First-principles data

Task: estimate the r2SCAN result for CoPd (space group No. 187).
Answer: E_form 0.1 eV/atom

Q: What does HSE06+D3 give for VNBr2 (space group No. 12)?
A: The E_form is -1.1 eV/atom.

Q: What does r2SCAN give for InAlSi2O6 (space group No. 42)?
A: The E_form is -2.8 eV/atom.

Task: estimate the r2SCAN+rVV10 result for bismuth oxysulfide (space group No. 12).
Answer: E_form -1.1 eV/atom